Simulation summary

formula; system; functional; remark; result
La2O3 on HfO2 (both amorphous); "O atom (bonded to 4 La at 2.25 to 3.15 Å; 6.3 Å from the defect's centre; 4.9 Å into the amorphous La2O3 from the other interface) at an O vacancy (charge +2; 3.5 Å into the amorphous La2O3 from the interface) in a stack"; HSE06 ΔSCF; "atoms' shifts narrowly missed their lab check; one small model of the interface; includes a wider rearrangement of the stack"; O 1s chemical shift from the average binding energy in the bulk-like region of the amorphous La2O3 in the absence of the defect -0.03 eV
β-Ga2O3 (010) surface without adsorbates; "O atom (bonded to C; O-C 1.13 Å) of intact adsorbed Mo(CO)6, coverage = 0.73/nm2"; HSE06 ΔSCF on r2SCAN+rVV10 geometries; "not checked against measurements; the surface is metastable, as it has a lower form; less sure, as electrons probably drifted into a level that the hole pulls down"; shift in O 1s binding energy from O bonded to C in gaseous hexacarbonylmolybdenum 0.79 eV
melt-quenched amorphous InGaZnO4 (quench rate 3 K/ps); "O atom (neighbours Zn at 1.90 Å (which has 5 O), Zn at 2.00 Å (4 O), In at 2.13 Å (5 O); 2.42 Å from the defect) at an O vacancy with one H 2.4 Å away (charge -1; as H on metal; the missing O was bonded to 2 Ga and 1 Zn; the metals nearest to the vacant site are Zn at 1.4 Å, Ga at 1.4 Å, Ga at 2.0 Å, Zn at 3.4 Å and Zn at 3.7 Å)"; HSE06 ΔSCF on r2SCAN geometries; "not checked against measurements; a learned potential made the glass; it may ionize in a larger cell; metals trap two of the electrons, and in HSE06 such forms are almost never as stable as charge +1; without the cell's charged background, about 0.2 eV higher per unit of positive charge"; O 1s BE shift vs. mean O BE of the defect-free film -1.24 eV
adsorbate-free (100) surface of Si0.5Ge0.5 with p(2×2)-ordered tilted dimers; "O atom (in CO; bonded to C) of reacted Mo(CO)6 (split into C5MoO5 (on Ge and Si) and CO (on Si)), coverage = 0.82/nm2"; PBEsol ΔSCF on r2SCAN+rVV10 geometries; "not checked against measurements; one random arrangement of the alloy; other products may be lower; less sure, as electrons probably drifted into a level that the hole pulls down"; shift in O 1s binding energy from O bonded to C in gaseous hexacarbonylmolybdenum -1.69 eV
Al2O3 on (0001) GaN; "O atom (bonded to 1 H at 0.99 Å and 2 Al at 1.86 to 1.87 Å; bonded to the added H; 1.3 Å into the amorphous Al2O3 from the interface at the N face (000-1) of GaN) at interstitial H (charge +1; 2.1 Å into the amorphous Al2O3 from the interface at the N face (000-1) of GaN) in a stack"; PBEsol ΔSCF on HSE06 geometries; "atoms' shifts narrowly missed their lab check; one small model of the interface; the glass has partly ordered; includes a wider rearrangement of the stack"; "O 1s CLS vs. the same atom with the defect absent 1.91 eV; O 1s binding-energy shift excluding final-state screening, vs. the same atom with no defect 1.50 eV; O 1s chemical shift due to final-state effects, relative to the same atom in the defect-free system 0.41 eV"
amorphous Ga-Zn oxide (Ga:Zn = 2:1); "O atom (neighbours Ga at 1.92 Å (which has 5 O), Ga at 1.94 Å (3 O), Zn at 2.02 Å (4 O), Zn at 2.08 Å (5 O); 2.94 Å from the defect) at an O vacancy holding two H (charge 0; as two H on metals; the missing O was bonded to 2 Ga and 2 Zn; nearest metals Ga at 2.2 Å, Ga at 2.4 Å, Zn at 2.5 Å, Zn at 2.6 Å and Ga at 3.6 Å)"; HSE06 ΔSCF on r2SCAN geometries; "not checked against measurements; a learned potential made the glass"; O 1s BE shift vs. mean O BE of the defect-free film -0.07 eV
a-Ga-Zn-O (cation ratio Ga:Zn = 5:1); "O atom (neighbours Ga at 1.82 Å (which has 4 O), Ga at 1.95 Å (5 O), Ga at 1.96 Å (4 O); 3.38 Å from the defect) at an O vacancy holding one H (charge -1; as H on metal; the missing O was bonded to 2 Ga and 1 Zn; nearest metals Ga at 1.6 Å, Ga at 1.6 Å, Zn at 2.3 Å, Ga at 2.9 Å and Ga at 3.1 Å)"; HSE06 ΔSCF on r2SCAN geometries; "not checked against measurements; a learned potential made the glass; metals trap two of the electrons; without the cell's charged background, about 0.2 eV higher per unit of positive charge"; O 1s BE shift vs. mean O BE of the defect-free film -0.10 eV
W(110) slab with a p(2×1) array of O adatoms in threefold-coordinated hollows (½ monolayer); "O atom (in C5MoO5; bonded to C; one of 5 alike) of reacted Mo(CO)6 (split into C5MoO5 (on O) and CO (on W)), coverage = 0.88/nm2"; r2SCAN ΔSCF on r2SCAN+rVV10 geometries; "not checked against measurements; other products may be lower"; "O 1s XPS chemical shift (work function of the adsorbate-free surface added) from O bound to C in gas-phase molybdenum hexacarbonyl -2.19 eV; initial-state part of the O 1s shift (relative to O bonded to C in gaseous hexacarbonylmolybdenum, after adding the adsorbate-free surface's work function) -0.14 eV; final-state (screening) part of the O 1s shift (relative to O bonded to C in gaseous hexacarbonylmolybdenum, after adding the adsorbate-free surface's work function) -2.05 eV"
clean (001) face of HfO2 in the monoclinic phase; "O atom (bonded to C and Si; one of 2 alike) of intact adsorbed Si(OEt)4, coverage = 0.95/nm2"; r2SCAN ΔSCF on r2SCAN+rVV10 geometries; "not checked against measurements; the surface is metastable, as it has a lower form; partly dissociated, with a bond stretched by over 18%; at best metastable, as a reacted form is lower"; "ΔE_B(O 1s) relative to O bound to C and Si in gaseous Si(OC₂H₅)₄ 0.10 eV; initial-state part of the O 1s shift (relative to O bonded to C and Si in gaseous Si(OEt)4) 1.17 eV; final-state (screening) part of the O 1s shift (relative to O bonded to C and Si in gaseous Si(OEt)4) -1.07 eV"
amorphous In-Zn oxide (In:Zn = 5:1); "O atom (neighbours In at 2.09 Å (which has 5 O), In at 2.11 Å (6 O), In at 2.17 Å (6 O), In at 2.40 Å (7 O); 3.95 Å from the defect) at interstitial H (charge -1; as H on metal; nearest metals In at 1.8 Å, In at 1.9 Å, Zn at 2.2 Å, Zn at 3.5 Å and In at 3.5 Å)"; r2SCAN ΔSCF; "not checked against measurements; a learned potential made the glass; usually not the lowest form at this charge; without the cell's charged background, about 0.2 eV higher per unit of positive charge"; O 1s BE shift vs. mean O BE of the defect-free film -0.46 eV
crystalline Si(001) with a nitrided SiO2 overlayer; "O atom (bonded to 2 Si at 1.61 to 1.65 Å with an angle of 148°; 1.9 Å from the defect's centre; 0.3 Å into the amorphous SiO2 from the interface) at a regular Si-Si bond with added H and OH (charge 0; 1.0 Å into the Si from the interface) in a stack"; r2SCAN ΔSCF on HSE06 geometries; "atoms' shifts narrowly missed their lab check; one small model of the interface"; O 1s chemical shift from the average binding energy in the bulk-like region of the amorphous SiO2 in the absence of the defect -0.64 eV
amorphous In-Ga-Zn oxide (In:Ga:Zn = 4:2:3); "O atom (neighbours In at 2.00 Å (which has 5 O), In at 2.04 Å (5 O), In at 2.10 Å (5 O); 2.44 Å from the defect) at an O vacancy holding two H (charge 0; as two H on metals; the missing O was bonded to 1 In, 1 Ga and 2 Zn; nearest metals Ga at 1.6 Å, Zn at 1.9 Å, In at 2.5 Å, Zn at 2.7 Å and Zn at 3.4 Å)"; HSE06 ΔSCF on r2SCAN geometries; "not checked against measurements; a learned potential made the glass"; O 1s BE shift vs. mean O BE of the defect-free film -0.51 eV
amorphous In-Ga-Zn oxide (In:Ga:Zn = 3:1:1); O atom (neighbours In at 2.14 Å (which has 6 O), In at 2.20 Å (6 O), In at 2.20 Å (5 O), In at 2.24 Å (6 O)), defect-free, quenched sample 6; r2SCAN ΔSCF; "not checked against measurements; a learned potential made the glass"; O 1s BE shift vs. mean O BE of the defect-free film 0.27 eV
monoclinic HfO2(010) between Mo(110) electrodes with 5.6 more O per nm²; "O atom (bonded to 3 Hf at 2.09 to 2.16 Å and 1 Ti at 2.32 Å; bonded to the added Ti; 4.3 Å into the monoclinic HfO2(010) from the electrode's outer plane) at Ti on Hf's site (3.2 Å into the monoclinic HfO2(010) from the electrode's outer plane) in a stack"; PBEsol ΔSCF on r2SCAN geometries; "atoms' shifts narrowly missed their lab check; one small model of the interface"; "O 1s CLS vs. the same atom with the defect absent -0.30 eV; O 1s binding-energy shift excluding final-state screening, vs. the same atom with no defect -0.14 eV; O 1s chemical shift due to final-state effects, relative to the same atom in the defect-free system -0.16 eV"
a-Ga-Zn-O (cation ratio Ga:Zn = 1:2); O atom (neighbours Zn at 1.92 Å (which has 3 O), Zn at 1.98 Å (4 O), Zn at 1.99 Å (4 O), Zn at 2.04 Å (4 O)), pristine, quenched model 7; HSE06 ΔSCF on r2SCAN geometries; "not checked against measurements; a learned potential made the glass"; O 1s BE shift vs. mean O BE of the defect-free film 0.34 eV
anatase TiO2(001) hydroxylated to 4.7 terminal OH groups/nm²; "O atom (bonded to C and Si, and to Ti of the surface; one of 2 alike) of intact adsorbed Si(nPr)(OMe)3, coverage = 0.78/nm2"; HSE06 ΔSCF on r2SCAN+rVV10 geometries; "not checked against measurements; the real surface's full reconstruction is left out"; core-level O 1s binding-energy shift (relative to O bonded to C and Si in gaseous Si(nPr)(OMe)3) -0.10 eV
hydroxylated (-111) face of monoclinic-phase ZrO2 bearing 4.5 bridging OH groups per square nanometer; "O atom (bonded to C; accepting an H bond from O) of intact adsorbed RuCpEt(CO)2, coverage = 0.75/nm2"; PBEsol ΔSCF on r2SCAN+rVV10 geometries; not checked against measurements; core-level O 1s binding-energy shift (relative to O bonded to C in gaseous RuCpEt(CO)2) -0.32 eV
Al2O3 on InGaZnO4 (both amorphous); "added O atom (bonded to 1 O at 1.45 Å, 1 Ga at 1.87 Å and 1 In at 2.29 Å; 5.3 Å into the amorphous InGaZnO4 from the interface) at interstitial O (charge 0; 5.3 Å into the amorphous InGaZnO4 from the interface) in a stack"; PBEsol ΔSCF on HSE06 geometries; "atoms' shifts narrowly missed their lab check; one small model of the interface; includes a wider rearrangement of the stack"; "O 1s chemical shift from the average binding energy in the bulk-like region of the amorphous InGaZnO4 in the absence of the defect 1.62 eV; O 1s core-level shift in the initial-state approximation, relative to the average for atoms inside the amorphous InGaZnO4 in the absence of the defect 1.21 eV; core-hole screening part of the oxygen 1s XPS peak shift from the mean position inside the defect-free amorphous InGaZnO4 layer 0.41 eV"
nitrided SiO2 on 4H-SiC(11-20); "O atom (bonded to 1 H at 0.97 Å and 2 Si at 1.74 to 1.75 Å; bonded to the added H; 3.3 Å into the amorphous SiO2 from the interface) at interstitial H (charge +1; 3.1 Å into the amorphous SiO2 from the interface) in a stack"; HSE06 ΔSCF; "atoms' shifts narrowly missed their lab check; one small model of the interface"; O 1s chemical shift from the average binding energy in the bulk-like region of the amorphous SiO2 in the absence of the defect 4.10 eV
amorphous phase of In-Ga-Zn-O with 3:1:2 cation stoichiometry; "O atom (neighbours Zn at 2.02 Å (which has 5 O), In at 2.11 Å (5 O), In at 2.19 Å (5 O), In at 2.21 Å (5 O); 2.55 Å from the defect) at an O vacancy holding two H (charge 0; as two H on metals; the missing O was bonded to 4 In; nearest metals In at 2.1 Å, In at 2.2 Å, In at 2.5 Å, In at 2.5 Å and Ga at 3.6 Å)"; r2SCAN ΔSCF; "not checked against measurements; a learned potential made the glass"; O 1s BE shift vs. mean O BE of the defect-free film 0.14 eV
a-In-Zn-O (cation ratio In:Zn = 2:1); O atom (neighbours In at 2.08 Å (which has 4 O), In at 2.22 Å (6 O), In at 2.25 Å (6 O), In at 2.31 Å (5 O)), pristine, quenched model 8; LAK ΔSCF on r2SCAN geometries; "not checked against measurements; a learned potential made the glass"; O 1s BE shift vs. mean O BE of the defect-free film 0.18 eV
amorphous phase of In-Ga-Zn-O with 2:1:3 cation stoichiometry; "O atom (of a hydroxyl; neighbours Zn at 2.01 Å (which has 5 O), Zn at 2.01 Å (4 O), Zn at 2.02 Å (4 O); H at 0.971 Å; 0.97 Å from the defect) at interstitial H (charge +1; as a hydroxyl; nearest metals Zn at 2.2 Å, Zn at 2.4 Å, Zn at 2.4 Å, Zn at 2.5 Å and Zn at 3.2 Å)"; HSE06 ΔSCF on r2SCAN geometries; "a learned potential made the glass; includes a lasting rearrangement of the glass; without the cell's charged background, about 0.2 eV higher per unit of positive charge"; O 1s BE shift vs. mean O BE of the defect-free film 1.42 eV
Al2O3 film on the As-terminated In0.5Ga0.5As(001) substrate; "O atom (bonded to 3 Al at 1.72 to 1.93 Å; 4.1 Å from the defect's centre; 3.3 Å into the amorphous Al2O3 from the interface) at an O vacancy (charge 0; 2.8 Å into the amorphous Al2O3 from the interface) in a stack"; HSE06 ΔSCF; "atoms' shifts narrowly missed their lab check; one small model of the interface; the alloy is an ordered stand-in"; O 1s CLS vs. the same atom with the defect absent -0.26 eV
HfO2/SiO2 on (001) Si0.75Ge0.25 coherently strained to silicon; "O atom (bonded to 1 H at 0.98 Å, 1 Si at 1.70 Å and 1 Hf at 2.19 Å; bonded to the added H; 2.3 Å into the amorphous SiO2 from the SiO2/HfO2 interface nearest the channel's lower face) at interstitial H (charge +1; 2.8 Å into the amorphous SiO2 from the SiO2/HfO2 interface nearest the channel's lower face) in a stack"; PBEsol ΔSCF on HSE06 geometries; "atoms' shifts narrowly missed their lab check; one small model of the interface; the alloy is an ordered stand-in"; "O 1s XPS peak shift on the binding-energy scale, measured from the mean position inside the defect-free amorphous SiO2 covering the top of the channel 1.43 eV; initial-state effect on the O 1s core-level shift relative to the mean O 1s line of pristine amorphous SiO2 on the channel's upper face 1.45 eV; final-state effect on the O 1s core-level shift relative to the mean O 1s line of pristine amorphous SiO2 on the channel's upper face -0.02 eV"
α-cristobalite SiO2(101) with 4.9 single silanols per nm²; "O atom (in C2H7O3Si; bonded to O and Si) of the adsorbed product of the step O-SiHMe2* + O3 → O-SiMe2(OOOH)* (earlier: SiH2Me2 binds at O-H and loses H as H2), coverage 0.61 per nm²"; r2SCAN ΔSCF on r2SCAN+rVV10 geometries; "not checked against measurements; the product may have lower forms"; "O 1s core-electron binding energy shift (ΔCEBE) relative to O bound to O in an isolated O3 molecule -3.30 eV; initial-state part of the O 1s XPS chemical shift relative to oxygen bonded to one neighboring oxygen in O3 vapor -1.75 eV; ΔBE_final-state(O 1s) relative to O bonded to O in O3(g) -1.55 eV"
amorphous Al2O3 on β-Ga2O3(-201); "O atom (bonded to 3 Al at 1.76 to 2.08 Å; 4.8 Å from the defect's centre; 3.5 Å into the amorphous Al2O3 from the other interface) at an O vacancy (charge 0; 5.4 Å into the amorphous Al2O3 from the interface) in a stack"; r2SCAN ΔSCF on HSE06 geometries; "atoms' shifts narrowly missed their lab check; one small model of the interface; the glass has partly ordered"; O 1s CLS vs. the same atom with the defect absent -0.07 eV
Al2O3 on In3GaZn2O8 (both amorphous); "O atom (bonded to 3 Al at 1.76 to 1.91 Å; 2.7 Å from the defect's centre; 4.2 Å into the amorphous Al2O3 from the interface) at an O vacancy with added F (charge +1; 1.8 Å into the amorphous Al2O3 from the interface) in a stack"; HSE06 ΔSCF; "atoms' shifts narrowly missed their lab check; one small model of the interface; includes a wider rearrangement of the stack"; O 1s CLS vs. the same atom with the defect absent 0.75 eV
a-Al2O3/bixbyite In2O3(001); "O atom (bonded to 1 Al at 1.74 Å and 2 In at 2.08 to 2.20 Å; 3.1 Å from the defect's centre; 0.1 Å into the bixbyite In2O3 from the interface) at an O vacancy with added F (charge +1; 1.4 Å into the amorphous Al2O3 from the interface) in a stack"; PBEsol ΔSCF on HSE06 geometries; "atoms' shifts narrowly missed their lab check; one small model of the interface"; "core-level O 1s binding-energy shift (relative to the mean line inside the bixbyite In2O3 without the defect) 0.71 eV; initial-state part of the O 1s shift (relative to the mean line inside the bixbyite In2O3 without the defect) 0.07 eV; final-state (screening) part of the O 1s shift (relative to the mean line inside the bixbyite In2O3 without the defect) 0.64 eV"
amorphous phase of In-Ga-Zn-O with 4:1:1 cation stoichiometry; O atom (neighbours Ga at 1.80 Å (which has 4 O), Ga at 1.91 Å (5 O), In at 2.08 Å (5 O)), pristine, quenched model 6; HSE06 ΔSCF on r2SCAN geometries; "not checked against measurements; a learned potential made the glass"; O 1s BE shift vs. mean O BE of the defect-free film 0.48 eV
1L WS2 covered by amorphous HfO2; "O atom (bonded to 3 Hf at 2.02 to 2.13 Å; 1.8 Å from the defect's centre; 3.3 Å into the amorphous HfO2 from the interface) at an O vacancy (charge +2; 4.2 Å into the amorphous HfO2 from the interface) in a stack"; PBEsol ΔSCF on HSE06+D3(BJ) geometries; "atoms' shifts narrowly missed their lab check; one small model of the interface"; "O 1s CLS vs. the same atom with the defect absent 1.03 eV; O 1s binding-energy shift excluding final-state screening, vs. the same atom with no defect 1.03 eV; O 1s chemical shift due to final-state effects, relative to the same atom in the defect-free system 0.00 eV"
Al2O3 on SiO2 (both amorphous); "O atom (bonded to 3 Al at 1.78 to 1.80 Å; 2.3 Å from the defect's centre; 2.8 Å into the amorphous Al2O3 from the interface) at an O vacancy (charge +1; spin moment 1 μB; 2.6 Å into the amorphous Al2O3 from the interface) in a stack"; PBEsol ΔSCF on HSE06 geometries; "atoms' shifts narrowly missed their lab check; one small model of the interface; the mean of any spin-split line; not converged with the cell's size"; O 1s chemical shift from the average binding energy in the bulk-like region of the amorphous Al2O3 in the absence of the defect 1.25 eV
Si4O5N2 film on the Si(001) substrate; "O atom (bonded to 2 Si at 1.62 to 1.68 Å with an angle of 129°; 2.1 Å from the defect's centre; 5.3 Å into the amorphous Si4O5N2 from the other interface) at a Si dangling bond (backed by two N and one O) with added Cl (charge 0; 4.2 Å into the amorphous Si4O5N2 from the interface) in a stack"; HSE06 ΔSCF; "atoms' shifts narrowly missed their lab check; one small model of the interface"; O 1s CLS vs. the same atom with the defect absent 0.27 eV